Simulation summary

ZnMn$_{2}$O$_{6}$ (P$\bar{3}$1m); DFT-PBEsol; average DOS within approximately ±0.4 eV of the Fermi level: 0.441 states/eV per atom; near-E$_{F}$ spin polarization: 97.86 %; largest local magnetic moment (spin contribution): 1.921 μ_B
PtY$_{2}$Si$_{3}$ (P6/mmm), arsenic on the silicon site, 1/12 substitution; DFT-r2SCAN; unit-cell edge length a: 8.106 angstrom; c-axis length: 4.129 angstrom; doped-site bond distance d$_{avg}$, averaged over the 3 nearest neighbours: 2.410 angstrom; relative variation of the volume per atom: 0.519 %
BaMnPF (P4/nmm), neutral Mn vacancy, 32-atom cell; DFT-PBEsol; mean outward relaxation of the nearest neighbours around the defect: -0.017 angstrom; maximum displacement of a host atom from its unrelaxed position: 0.102 angstrom
AlIrRuMo$_{5}$ (Pmm2), neutral vacancy on the molybdenum sublattice (site 1 of 3), 32-atom supercell, referenced to the pure elements; DFT (LDA) (remark: doubtful: it includes the strain energy of another functional's geometry); formation energy: 3.39 eV